1. Y12Ni6Tl in Im-3: r²SCAN mean energy for a set of vacant lattice sites 1.66 eV
2. TaVO4 in I41md: r2SCAN+U shear modulus G 105 GPa, tensile modulus 274 GPa
3. CdIn4As4S in R3m, interstitial Ag: the study of a defect (r2SCAN+rVV10, against HSE06's band edges) formation energy of the defect with the Fermi level at mid-gap, under growth conditions that favour it 0.85 eV, interstitial formation energy at mid-gap (elemental reference) 0.85 eV
4. Pd6CuGa2 in P42/mnm: r²SCAN calculated density 10.90 g/cm³, energy above the lowest-energy combination of other phases 11 meV/atom, atomization energy per atom 4.27 eV/atom, DOS at EF 0.40 per eV per atom